Computed values

a MoₓW₁₋ₓTe₂ (x = 0.25)/ZrS₂ heterobilayer was studied in HSE06 with r2SCAN's spin-orbit shift (remark: unreliable, as it has next to no gap), where its calculated band gap of the bottom layer equals 1.98 eV and its calculated band gap of the top layer equals 1.22 eV.
Within r2SCAN+rVV10, Fm-3m Co2FeGa(111) on P-3m1 Ge2As2Te5(0001) is found to have a shortest interatomic distance across the interface of 2.60 Å and an interface dipole Δ of 0.268 eV.
Within r2SCAN+rVV10 with HSE06 band edges, MgBr2 on In2Se3-oct (remark: this method failed a lab check: barrier for holes) is found to have a valence band lineup (bottom layer measured from the top layer) of 1.15 eV.
Ag(111) on top of Mg₄Nb₂O₉(0001) was studied in r2SCAN+rVV10, where its shortest interatomic distance across the interface equals 2.75 Å and its interface dipole Δ equals 1.17 eV.
a Rh(001)/bixbyite-structured Y₂O₃(110) stack was studied in r2SCAN+rVV10 (remark: this method failed a lab check: a work of adhesion's change between two substrates), where its work of separation (WoS) equals 1.89 J/m^2, its W_ad (capped at 2γ_metal) equals 1.89 J/m^2 and its wetting angle θ equals 113 deg.
Within r2SCAN+rVV10, HoAs(100) on top of cubic ZnS(110) is found to have a shortest interatomic distance across the interface of 2.58 Å and an interface dipole Δ of -0.834 eV.
I4/mcm AgAuF4(110) on Pa-3 SrN2O6(110) was studied in r2SCAN+rVV10 with HSE06 band edges, where its valence band lineup (film measured from the substrate) equals 1.87 eV and its conduction band lineup (film measured from the substrate) equals -1.61 eV.
Within r2SCAN+rVV10, Tl(101̄0) on top of NbGa₃(112) is found to have a work of interfacial separation of 1.25 J/m^2, a shortest interatomic distance across the interface of 2.82 Å and a contact potential V_c of -0.742 eV.